Calculated properties

At the PBE0-D3(BJ) on r2SCAN+rVV10 geometries level, the reaction Si-C + HCl → Si-Cl + H-C of one molecule with one Si-C bond in Si40C44H60 model of a-SiC:H at 42 at% H (at one 1.88 Å bond picked as typical, with the attacked Si bonded to 4 C, and the leaving C to 2 H and 2 Si at angles of 107°, 108° and 111° to the bond) (remark: barely checked against measurements; the glass is a bond-switching model; probably about 0.2 eV too low, to judge by coupled cluster on molecules) shows an energy of the activated complex relative to the free gas and the bare glass of 2.08 eV and an E_act with respect to the molecule's most favorable state next to the bond of 2.42 eV. According to r2SCAN+rVV10 on r2SCAN geometries, one impact of a neutral 75 eV Ar atom on uncovered Ru(0001) substrate (incident along the normal, on a line that passes 0.77 Å from Ru at the top and 1.30 Å from Ru 2.0 Å below the top, slab at 0 K) (remark: not checked against measurements; not converged with the k-mesh; one trajectory, not a mean) has an E_final − E_initial (relaxed slab + outgoing species at rest vs. untouched slab + free projectile) of 7.26 eV.